formula & space group & case & functional & nearest-neighbor distance averaged over all atoms [angstrom] & film thickness (nucleus to nucleus) [angstrom] & shortest interatomic contact [angstrom] \\
\hline
monoclinic Y₂Rh₂Zn & C2/c & (010)-oriented surface, 10.6 Å thick layer & r2SCAN & 2.615 & 9.424 & 2.513 \\
trigonal In₂AlN₃ & P3̄m1 & (101̄0)-oriented surface, 8.2 Å thick layer & r2SCAN & 2.088 & 7.382 & 1.888 \\